formula & space group & functional & remark & result \\
\hline
CsZr2TeS3 & I4/mmm & r²SCAN+rVV10 & - & saturation magnetic polarisation J$_{s}$ 0.00 T; unsigned degree of spin polarisation at E$_{F}$ 0.0 % \\
LiMoO2 & C2/m & r²SCAN+U & - & saturation magnetic polarisation J$_{s}$ 0.00 T; energy advantage of parallel spin alignment over the best alternative arrangement -220 meV per magnetic atom \\
Ni4NdCa3 & R-3m & r2SCAN & 4f moments left out; the magnetic order is undecided & saturation magnetic polarisation J$_{s}$ 0.00 T; unsigned degree of spin polarisation at E$_{F}$ 0.0 % \\